Computed values

formula; symmetry; system; method; remark; formation enthalpy [eV]
AgAsNa2S4; I-4; neutral S-on-Ag antisite, pure-element reservoirs, 32-atom supercell; MACE-MPA-0 (machine-learned potential); -; 0.98
TaNbAgS4; -; neutral Ag-on-Nb antisite in a sheet, 28-atom cell, from the pure elements; optB88-vdW; doubtful: it includes the strain energy of another functional's geometry; 4.66
Nb-Co-Ag compound NbCo4Ag; F-43m; neutral H at an interstitial site, pure-element reservoirs, 24-atom supercell; r²SCAN+rVV10; -; 0.44
La4Pt3Zn; Pmm2; neutral La vacancy (next to 3 Pt and 4 Zn), 32-atom cell, from the pure elements; HSE06 hybrid DFT; doubtful: it includes the strain energy of another functional's geometry; 2.51
At4Hf; P-1; neutral At monovacancy (1-fold site), Hf-rich environment, 30 atoms per supercell; r²SCAN+D3(BJ); -; 1.05
niobium tungsten sulfide NbWS4; P1; neutral W monovacancy, pure-element reservoirs, 36-atom supercell; rVV10; -; 5.23
CuInHfO4; Pmc21; neutral Hf vacancy, 28-atom cell, from the pure elements; HSE06 hybrid DFT; doubtful: it includes the strain energy of another functional's geometry; 10.09
Sr-Ag-Ga-Al compound Sr2Ag3GaAl4; P-4m2; neutral Ag monovacancy (4-fold site), pure-element reservoirs, 30-atom supercell; HSE06 hybrid DFT; doubtful: it includes the strain energy of another functional's geometry; 0.87
CHfSZr; P-3m1; neutral S-on-C antisite (next to 6 Zr), pure-element reservoirs, 32-atom supercell; r2SCAN meta-GGA; -; 0.36
Ta-W-Mo compound Ta3W3Mo2; Amm2; neutral Mo-on-Ta antisite (next to 2 Mo, 2 Ta and 4 W), pure-element reservoirs, 32-atom supercell; r2SCAN meta-GGA; -; -0.06
BrSSb; C2/m; neutral Sb-on-S antisite, pure-element reservoirs, 36-atom supercell; DFT-LDA; doubtful: it includes the strain energy of another functional's geometry; 1.59
NaInGe2O6; C2/c; neutral F interstitial, 40-atom cell, from the pure elements; r2SCAN meta-GGA; -; 0.03
Ge3Pd4SiSr2; P-4m2; neutral Sr monovacancy, pure-element reservoirs, 30-atom supercell; DFT (PBEsol); -; 3.77
Cl2Cs2F4Hf; C2/m; neutral Cl monovacancy, pure-element reservoirs, 36-atom supercell; r²SCAN+D3(BJ)-ATM; -; 4.70
In5Ga3Te8; I4/mmm; neutral In vacancy (site 1 of 2), 32-atom cell, from the pure elements; HSE06 hybrid DFT; doubtful: it includes the strain energy of another functional's geometry; 0.45
Ca-Mg-La compound CaMg2La; Fm-3m; neutral Mg monovacancy, pure-element reservoirs, 32-atom supercell; r2SCAN meta-GGA; -; 1.12